compound & space group & functional & magnetic moment [μB/atom] \\
\hline
Tl2SrCl4 & P4/mmm & r2SCAN+rVV10 & 0.00 \\
Ni3Al6Si & R-3m & PBE & 0.00 \\